1. Ni1 Pd1 Zn2 (Fm-3m, no. 225): r2SCAN density 9.57 g/cm3, formation energy ΔEcp relative to the most competing phases 55 meV/atom, atomization energy per atom 3.29 eV atom⁻¹, electronic density of states at the Fermi level N(EF) 0.53 per eV per atom
2. orthorhombic LaGaO3 (Pnma): PBE magnetization M 0.00 Bohr magnetons per atom